Computed values

Th₄As₃PTe₄ [I4̄2m, #121]
functional: DFT-LDA
remark: doubtful: it includes the strain energy of another functional's geometry
energy of mixing from ThAsTe and ThPTe in the P4/nmm structure: 3.039 meV/atom

Th₄AsP₃Te₄ [I4̄2m, #121]
functional: DFT-LDA
remark: doubtful: it includes the strain energy of another functional's geometry
energy of mixing from ThAsTe and ThPTe in the P4/nmm structure: 3.141 meV/atom